Calculations on an O atom (in GeH3O3; bonded to O and Ge) of the adsorbed product of the step O-GeH3* + O3 → O-GeH2(OOOH)* (earlier: Ge2H6 binds at O-H and loses GeH3 as GeH4; GeH3 = germyl) on α-cristobalite SiO2(101) with 4.9 single silanols per nm² (coverage 0.61 per nm²) with PBEsol ΔSCF on r²SCAN+rVV10 geometries (remark: not checked against measurements; the product may have lower forms) yield a ΔBE(O 1s) vs. O bonded to O in O₃(g) of -3.06 eV.

Calculations on the etch step (*N)2(*NH)Si(CF3) + H2O(g) → (*N)2(*NH)Si(OH) + CHF3(g) (H2O replacing CF3) on (0001)-oriented β-Si₃N₄ covered by NH₂ and NH species at respective areal densities of 6.0 and 6.0 per nm² (1.50 nm² cell) with r²SCAN+rVV10 yield an E_HOMO − E_vac of the slab before reaction of -4.63 eV, a slab LUMO energy vs. vacuum before the reaction step of -0.63 eV, a slab HOMO energy vs. vacuum after reaction, with any gas-phase product removed of -4.49 eV and a vacuum-aligned lowest unoccupied level of the product slab, free of gaseous products of -0.58 eV.